r²SCAN gives an O atom (neighbours In at 2.09 Å (which has 4 O), In at 2.15 Å (5 O), In at 2.20 Å (4 O); 2.6 Å from the defect) at an O vacancy with one H 2.6 Å away (charge 0; as H on metal; the missing O was bonded to 3 In and 1 Zn; the metals nearest to the vacant site are In at 1.8 Å, Zn at 1.9 Å, In at 2.2 Å, In at 2.7 Å and In at 3.4 Å) in amorphous indium zinc oxide with an atomic In:Zn ratio of 2:1 (remark: a learned potential made the glass; the structure isn't a minimum in HSE06; it may ionize in a larger cell; this form is never the stable one in HSE06) a s-projected atomic spin population (PAW sphere) of 0.004 electrons and an atomic p spin population (PAW sphere) of 0.048 electrons. r²SCAN+rVV10 gives a w-Al0.67Sc0.33N(0001) capacitor (Mo(110) electrodes, shorted, V = 0) (8 cation planes thick, ordered alloy with zigzag chains of the rarer cation, bcc Mo strained to fit the film, single domain, with Mg in place of all the outermost cations at its top interface, polarized toward the top interface, planes counted from the interface that the polarization points away from) (remark: not checked against measurements; an interface reacted) a DOS at the Fermi level in cation layer 1 of 0.044 per eV per cation, a DOS at the Fermi level in cation layer 2 of 0.0049 per eV per cation, a DOS at the Fermi level in cation layer 3 of 0.00072 per eV per cation, a DOS at the Fermi level in cation layer 4 of 0.00014 per eV per cation, a DOS at the Fermi level in cation layer 5 of 0.00053 per eV per cation and a DOS at the Fermi level in cation layer 6 of 0.0014 per eV per cation. r²SCAN predicts that Mo substituting for Al at the Σ3 (112)[1-10] symmetric tilt grain boundary in CsCl-type IrAl (substituting for Al 1.3 Å from the boundary plane, one solute atom per 0.88 nm²) (remark: not checked against measurements) has a solute binding energy relative to a substitutional site in bulk IrAl, negative if bound of -0.65 eV. r²SCAN predicts that Zn on Ru's site in amorphous Ru72B28 (mean over sites) (remark: not checked against measurements; a learned potential made the glass; other atoms move most in some hops; some hops end in hardly any well; sites were chosen for an easy hop of the host's atom) has a vacancy-mediated migration barrier into an adjacent Ru vacancy of 0.47 eV. PBEsol ΔSCF on r²SCAN+rVV10 geometries predicts that a Cl atom (in C6H18Cl2GeSbSi2; bonded to Ge; accepting an H bond from O; one of 2 alike) of the adsorbed product of the step O-GeCl3* + Sb(SiMe3)3 → O-GeCl2(Sb(SiMe3)2)* + SiMe3Cl (earlier: GeCl4 binds at O-H and loses Cl as HCl) on α-cristobalite SiO2(101) slab with single (Q3) silanols at a coverage of 4.9 nm⁻² (θ = 0.61 nm⁻²) (remark: not checked against measurements; the product may have lower forms; less sure, as electrons probably drifted into a level that the hole pulls down) has a Cl 2p3/2 core-electron binding energy shift (ΔCEBE) relative to Cl bound to Ge in an isolated GeCl4 molecule of -1.30 eV. ωB97M-V/SMD//B3LYP-D4 gives the intermediate in the aqueous cleavage of the Si-O bond of SiF3-OPO(OH)2 (a cluster model of phosphosilicate glass) by H3PO4 (3 further explicit waters, etchant at 1 mol/L, associative path; at this point: adduct) a Si(central)–O(leaving) Wiberg index of 0.52, an IAO-derived charge of the silicon center of 2.04 e and an IAO charge on the leaving O of -0.98 e. HSE06 on r²SCAN geometries predicts that an In atom (bonded to 5 O; 2.60 Å from the defect) at an O vacancy holding two H (charge +2; as one H on metal and a hydroxyl; the missing O was bonded to 4 In; nearest metals In at 2.0 Å, In at 2.3 Å, In at 2.4 Å, In at 2.9 Å and In at 4.0 Å) in a-In2O3 (remark: such values missed their lab check, which had only other elements; a learned potential made the glass) has a ¹¹⁵In NMR quadrupolar coupling parameter C_Q of -168 MHz. HSE gives N replacing O, plus added H, near the interface of an amorphous HfO2 layer on amorphous In2O3 (5.5 Å into the a-In2O3 from interface 1) (remark: one site in one model; includes a wider rearrangement of the stack; an unsure charge correction; the passivant doesn't stay bonded at the defect; a nearby site is lower; a lower state of another sort isn't counted; not checked against measurements) a binding energy of H relative to a free H atom (positive if bound), charge state +5 before and after binding of 2.19 eV.